HSE06 run on ordered Ge0.875Si0.125O2 [Immm, No. 71] finished: calculated band gap with SOC = 4.16 eV, calculated density = 6.04 g cm⁻³, formation energy with respect to competing phases = 32 meV per atom
HSE06 run on ordered Mg0.875Cd0.0625Zn0.0625O [P4/mmm, No. 123] finished: calculated band gap with SOC = 4.55 eV
r2SCAN's bands with HSE06's correction to the gap (with spin-orbit coupling) run on ordered W0.5Mo0.5I2 [Cmc21, No. 36], temperature: 600, carriers: holes, doping: 19 finished: calculated band gap with SOC = 2.54 eV
HSE06 run on Cs2I4O11 [P1, No. 1] finished: calculated band gap with SOC = 4.30 eV, formation energy with respect to competing phases = 9 meV per atom
r²SCAN run on CuSbTe2 [Pnma, No. 62], temperature: 600, carriers: holes, doping: 19 finished: calculated band gap with SOC = 0.33 eV
HSE06 run on Ba9Zr8SnO27 [P-31m, No. 162] finished: calculated band gap with SOC = 4.87 eV
HSE06 run on Ba6CoSc2Ta3O18 [P-3m1] finished: calculated band gap with SOC = 4.04 eV
r2SCANh run on NdTiTaO6 [C2, No. 5] (remark: 4f levels left out) finished: calculated band gap with SOC = 4.81 eV